Computed values

t-Hf0.5Zr0.5O2 (101) slab in vacuum (P42/nmc, 5 cation layers), indexed on a 3.6 × 3.6 × 5.2 Å cell, Hf and Zr in alternate planes, with 1 × (3 O replaced by 2 N) on each face per 45 Å² cell | r²SCAN+rVV10 (remark: not checked against measurements) | E(parent bulk) − E(monoclinic P21/c bulk): 94.9 meV per cation
t-HfO2 (110) slab in vacuum (P42/nmc, 7 cation layers), indexed on a 3.6 × 3.6 × 5.2 Å cell, bare, held to its symmetry | one-shot HSE06 on r²SCAN+rVV10 orbitals and geometries (remark: not checked against measurements) | E(parent bulk) − E(monoclinic P21/c bulk): 155.5 meV per cation
slab model of the orthorhombic Pca21 ZrO2 (101) surface (free-standing, 8 cation layers), polar axis c, with 2 × (F⁻ added on the positive face and O replaced by F on the negative face) per 37 Å² cell | LDA on r²SCAN+rVV10 geometries (remark: not checked against measurements) | E(parent bulk) − E(monoclinic P21/c bulk): 40.1 meV per cation | vacuum level of the positively polarized surface relative to the negatively polarized surface: 1.65 eV